According to GGA-PBE, NiAs-type manganese monoselenide (+1% biaxial strain parallel to (0001)) (remark: without LO-TO splitting) has a highest zone-center phonon of 190 cm-1.
According to MACE-MPA-0 (machine-learned potential), TaReB (space group Fmmm) (remark: without LO-TO splitting) has a highest zone-center phonon of 529 cm-1.